Computed values

At the DFT-PBEsol level, Rh4Zn3Sb (space group I4/mmm, tetragonal) (remark: without LO-TO splitting) shows a highest zone-center phonon frequency of 230 cm-1.
At the DFT (r2SCAN) level, a slab cut parallel to the (010) plane of Ru3Ga2Al (≈13-Å-thick layer, film plane {110} in the underlying cubic frame, outermost Ga exchanged for Ge) shows a work function of 4.61 eV.